DFT results

r2SCAN meta-GGA run on amorphous InGaZnO4 of low density (4.75 g/cm³), O atom (neighbours Ga at 1.94 Å (which has 3 O), Zn at 2.10 Å (4 O), In at 2.22 Å (4 O), In at 2.35 Å (5 O); H at 1.90 Å; 1.9 Å from the defect) at an O vacancy holding two H (charge +1; as two H on metals; the missing O was bonded to 2 In and 1 Ga; nearest metals Ga at 1.7 Å, In at 2.0 Å, In at 2.4 Å, Ga at 3.3 Å and Zn at 3.9 Å) (remark: a learned potential made the glass; the structure isn't a minimum in HSE06; this form is never the stable one in HSE06) finished: one-third of the trace of the ¹⁷O hyperfine tensor = -88.0 MHz, ¹⁷O hyperfine tensor eigenvalue closest to zero = -54.0 MHz, principal value of A(¹⁷O) with the second-largest magnitude = -55.0 MHz, principal ¹⁷O HFCC (largest in magnitude) = -157 MHz